We ran LDA on 2H delafossite CuAlO<sub>2</sub> and found that its calculated lowest direct band-gap energy E<sub>dir</sub> is 2.522 eV.
We ran MACE-MPA-0 (machine-learned potential) on TiMoCo6 (space group P-6m2) (remark: without LO-TO splitting) and found that its top zone-centre optical mode is 248 1/cm.